Q: What does r²SCAN give for Li2Na2B2O5 (space group No. 63)?
A: The total magnetic moment per atom is 0.00 μB/atom.

Task: estimate the r2SCAN+rVV10 result for KCuThSe3 (space group Cmcm).
Answer: total magnetic moment per atom 0.00 μB/atom

Q: What does r²SCAN give for AuTlBrCl (space group No. 46)?
A: The total magnetic moment per atom is 0.00 μB/atom.

Q: What does PBE0 give for KIF6 (space group No. 216)?
A: The total magnetic moment per atom is 0.00 μB/atom.

Task: estimate the r²SCAN result for TbAu2Pb5 (space group P4/mmm) (remark: 4f moments left out).
Answer: total magnetic moment per atom 0.00 μB/atom

Q: What does GGA-PBE give for Ag2Sr (space group No. 74)?
A: The total magnetic moment per atom is 0.00 μB/atom.

Q: What does r2SCAN+D4 give for Bi11Sb (space group No. 156)?
A: The total magnetic moment per atom is 0.00 μB/atom.

Task: estimate the HSE06+D3 result for Cu2SrSe2 (space group No. 58).
Answer: total magnetic moment per atom 0.00 μB/atom